Compound, Symmetry, Theory, Remark, "Energy of mixing ΔE_mix (reference states: Pb2Sn2S3Se and Pb2Sn2Te3Se, both in space group Cm) [meV per atom]"
Pb2Sn2TeS2Se, Cm, WC, doubtful: it includes the strain energy of another functional's geometry, 13.86
monoclinic ordered PbSnTeS0.5Se0.5, "Cm, #8", r2SCANh, doubtful: it includes the strain energy of another functional's geometry, 11.79